{"formula": "YGaB2O6", "sg": "R-3", "xc": "DFT-r2SCAN", "directionally averaged hole effective mass (harmonic mean) [m_0]": 2.191, "polycrystalline shear modulus in the Voigt-Reuss-Hill approximation [GPa]": 79.87, "polycrystalline Young's modulus (Hill) [GPa]": 208.5, "C11 [GPa]": 352.6, "C12 [GPa]": 138.7}
{"formula": "Cd₃MgZn₂Se₅Te", "sg": "Cm, no. 8", "xc": "DFT-r2SCAN", "directionally averaged hole effective mass (harmonic mean) [m_0]": 0.308}
{"formula": "NaAu₃ZrTe₄", "sg": "P4̄2m, no. 111", "xc": "r2SCAN+SOC", "remark": "doubtful", "directionally averaged hole effective mass (harmonic mean) [m_0]": 0.581}
{"formula": "Pb3Hg2ZnTe6", "sg": "Cm", "xc": "DFT-r2SCAN", "directionally averaged hole effective mass (harmonic mean) [m_0]": 0.689}
{"formula": "C₆H₈N₁₀O₁₀", "sg": "P1̄, no. 2", "case": "+1% biaxial strain in the (001) plane, other dimensions held", "xc": "rVV10", "remark": "doubtful", "directionally averaged hole effective mass (harmonic mean) [m_0]": 2.794}
{"formula": "Ge2HfCl7F", "sg": "Cm", "xc": "r2SCAN+rVV10", "directionally averaged hole effective mass (harmonic mean) [m_0]": 2.616}
{"formula": "In₂CS", "sg": "I4̄2d, no. 122", "xc": "PBEsol+D3", "directionally averaged hole effective mass (harmonic mean) [m_0]": 0.189, "polycrystalline shear modulus in the Voigt-Reuss-Hill approximation [GPa]": 36.45, "polycrystalline Young's modulus (Hill) [GPa]": 95.72, "C11 [GPa]": 117.3, "C12 [GPa]": 69.73}
{"formula": "Nb₃TeI₇", "sg": "P3m1, no. 156", "xc": "DFT (LDA)", "remark": "doubtful", "directionally averaged hole effective mass (harmonic mean) [m_0]": 2.413}
{"formula": "ordered Cu₂Cd₀.₅Hg₀.₅Cl₄", "sg": "Amm2, no. 38", "case": "on the lattice of Cu4CdHgBr8", "xc": "GFN1-xTB (tight binding)", "remark": "doubtful", "directionally averaged hole effective mass (harmonic mean) [m_0]": 4.904}
{"formula": "AgInGeSe₄", "sg": "I4̄, no. 82", "xc": "DFT-PBEsol", "directionally averaged hole effective mass (harmonic mean) [m_0]": 0.217}
{"formula": "ordered W₀.₅Mo₀.₅O₃", "case": "2D slab, +1.6% biaxial strain in its plane", "xc": "LDA+SOC", "directionally averaged hole effective mass (harmonic mean) [m_0]": 1.236}
{"formula": "ordered Al₀.₇₅In₀.₂₅PS₃Se", "sg": "P1, no. 1", "case": "on the lattice of Al3GaP4S12Se4", "xc": "DFT-r2SCAN", "directionally averaged hole effective mass (harmonic mean) [m_0]": 0.925, "median ħω of optical transitions [eV]": 6.309}
{"formula": "InAsO4", "sg": "C2221", "xc": "DFT (LDA)", "remark": "doubtful", "directionally averaged hole effective mass (harmonic mean) [m_0]": 3.760}
{"formula": "21R-silicon carbide", "xc": "DFT-PBEsol", "directionally averaged hole effective mass (harmonic mean) [m_0]": 0.622, "expt.": "SiC (6H, P63mc): hole mass 1 m_e (single overall value)"}
{"formula": "C18H10Cl2", "sg": "P-1", "case": "at 1 GPa", "xc": "r2SCAN+D3(BJ)-ATM", "directionally averaged hole effective mass (harmonic mean) [m_0]": 2.678}
{"formula": "AlGaTa2O8", "sg": "Cm", "xc": "DFT-PBEsol", "remark": "doubtful", "directionally averaged hole effective mass (harmonic mean) [m_0]": 2.954}
{"formula": "CuHS", "sg": "Aem2", "xc": "DFT (LDA)", "directionally averaged hole effective mass (harmonic mean) [m_0]": 0.524}
{"formula": "Hg₂GeS₄", "sg": "I4̄2m, no. 121", "xc": "GLLB-SC", "remark": "doubtful", "directionally averaged hole effective mass (harmonic mean) [m_0]": 0.428}
{"formula": "zinc-blende BeSe", "sg": "F-43m", "case": "-2% biaxial strain in the (111) plane", "xc": "DFT (LDA)", "directionally averaged hole effective mass (harmonic mean) [m_0]": 0.341}
{"formula": "PbHg2SSe2", "sg": "Cmc21", "xc": "mBEEF", "remark": "doubtful", "directionally averaged hole effective mass (harmonic mean) [m_0]": 0.944}
{"formula": "HP-clinoenstatite magnesium metasilicate", "case": "+3.6% shear strain between [001] and [010]", "xc": "DFT-PBEsol", "remark": "doubtful", "directionally averaged hole effective mass (harmonic mean) [m_0]": 2.569}
{"formula": "C₈H₁₀N₂", "sg": "P2₁/c, no. 14", "case": "at 6 GPa", "xc": "DFT-r2SCAN", "directionally averaged hole effective mass (harmonic mean) [m_0]": 1.250}
{"formula": "Mo₃S₂Se₄", "sg": "Cm, no. 8", "xc": "rev-vdW-DF2", "directionally averaged hole effective mass (harmonic mean) [m_0]": 0.898}
{"formula": "W3MoO12", "sg": "I4mm", "case": "at 9 GPa", "xc": "DFT-PBEsol", "remark": "doubtful", "directionally averaged hole effective mass (harmonic mean) [m_0]": 1.611}
{"formula": "C₇H₆N₂", "sg": "P2₁, no. 4", "case": "at 2 GPa", "xc": "DFT-r2SCAN", "directionally averaged hole effective mass (harmonic mean) [m_0]": 5.021}
{"formula": "cesium silver bismuth chloride double perovskite", "case": "-2.25% biaxial strain in the (001) plane, other dimensions held", "xc": "GLLB-SC", "directionally averaged hole effective mass (harmonic mean) [m_0]": 0.450}
{"formula": "C₁₂H₁₆Cl₄N₂O₆Pt", "sg": "P1̄, no. 2", "case": "at 4 GPa", "xc": "HSE06+D3(BJ)", "remark": "doubtful", "directionally averaged hole effective mass (harmonic mean) [m_0]": 4.493}
{"formula": "bismuth tungstate", "sg": "C2/m, no. 12", "case": "-2% biaxial strain in the (100) plane", "xc": "DFT-PBEsol", "directionally averaged hole effective mass (harmonic mean) [m_0]": 1.944, "E(ε) − E(0) [meV atom⁻¹]": 9.785, "avg. in-plane stress (+ = tension) [GPa]": -5.569}
{"formula": "Mg₂GeS₄", "sg": "Fd3̄m, no. 227", "xc": "DFT-r2SCAN", "remark": "doubtful", "directionally averaged hole effective mass (harmonic mean) [m_0]": 0.410}
{"formula": "RbMgCrCl₆", "sg": "P312, no. 149", "xc": "DFT-r2SCAN", "remark": "doubtful: two programs disagree under PBEsol", "directionally averaged hole effective mass (harmonic mean) [m_0]": 6.268}
{"formula": "Cs₂RbTl₃I₆", "sg": "C2/m, no. 12", "xc": "DFT-r2SCAN", "remark": "doubtful", "directionally averaged hole effective mass (harmonic mean) [m_0]": 2.723}
{"formula": "ordered AlP₀.₇₅As₀.₂₅", "sg": "R3m, no. 160", "xc": "DFT-PBEsol", "directionally averaged hole effective mass (harmonic mean) [m_0]": 0.337, "polycrystalline shear modulus in the Voigt-Reuss-Hill approximation [GPa]": 44.08, "polycrystalline Young's modulus (Hill) [GPa]": 112.3, "C11 [GPa]": 150.4, "C12 [GPa]": 53.95}